formula  symmetry  case  method  remark  result
B₁₈O₂₁N₄  R32, No. 155  -  r2SCAN, at 300 K with vibrations  -  r2SCAN volume at 300 K including vibrational effects 42.70 A^3/atom
Ti3Sb  Pm-3n  -  r2SCAN meta-GGA  -  largest local moment 0.59 Bohr magnetons; volume magnetization μ0M 0.42 T; absolute DOS spin polarization at EF 3 %; energetic preference for ferromagnetism over the lowest-lying alternative ordering 13 meV per magnetic atom
Sc₂Hf₂C₃Cl₂  P3̄m1, No. 164  gap: HSE06, wavelength: 193, period: 100, width: 30, height: 150  r2SCAN, with independent particles  -  film refractive index at 193 nm 2.15; extinction coefficient κ of the film at a wavelength of 193 nm 1.39
CaCo2Zn2  I4/mmm  -  r2SCAN meta-GGA  -  magnetic moment 0.00 μB per atom
Cs₂VSe₃  Cmcm, No. 63  (001) surface  r2SCAN meta-GGA  may be polar  E_surf 0.57 J/m²
TiV₃O  P4mm, No. 99  -  r2SCAN meta-GGA  -  magnetic moment 0.00 μB per atom
BaIrF₆  R3̄, No. 148  -  r2SCAN meta-GGA  -  ρ_calc 6.43 g cm⁻³; signed distance to the hull of all other phases (positive above) -118 meV/atom; E_coh 4.53 eV per atom
HgZn₃BeSe₅  P1, No. 1  -  r2SCAN+rVV10  -  formation energy -0.72 eV per atom
ZrNb₇  Im3̄m, No. 229  (110) surface  r2SCAN meta-GGA  -  E_surf 2.05 J/m²
YZr2Pt2AuSb4  Cc  -  r2SCAN meta-GGA  -  formation energy -0.88 eV per atom
Pt₂SnSb₂Te  P2₁, No. 4  temperature: 300  Boltzmann equation in r2SCAN+rVV10  without scattering by electrons  direction-averaged lattice thermal conductivity κL at 300 K from dispersion-corrected r2SCAN 12.4 W/m-K; lattice thermal conductivity along the least conductive direction at 300 K (BTE, r2SCAN) 12.12 W/m-K; ratio of largest to smallest principal lattice thermal conductivity at 300 K from the phonon Boltzmann equation at the r²SCAN level 1.05
Ba₂La₂Sc₂HfRu₂As₂O₈  I4/mmm, No. 139  -  r2SCAN meta-GGA  -  volume per atom 15.6 A^3/atom
LaYZnGaGeAsO₂  R3m, No. 160  -  HSE06 hybrid DFT  -  HSE06 Fermi surface complexity factor for electrons 7.5; HSE06 electron effective mass along the lightest direction 0.25 mₑ; me* (HSE06, heaviest direction) 2.00 mₑ; min[E_CB2(k) − E_CB1(k)] for k near the CBM (HSE06) 0.60 eV; assured n-type complexity factor calculated with the HSE06 hybrid functional 7.5; assured m*_DOS,e (HSE06) 1.36 mₑ
Ti₂CH₂  P3m1, No. 156  -  optB86b-vdW  -  magnetic moment 0.00 μB per atom
Na₃LiBe₂F₈  C2/c, No. 15  -  PBEsol, of the electrons alone, at long wavelengths  -  refractive index 1.378; optical anisotropy Δn 0.002
La₄LuBiV₆O₂₄  C2, No. 5  -  r2SCAN meta-GGA  -  formation energy -3.06 eV per atom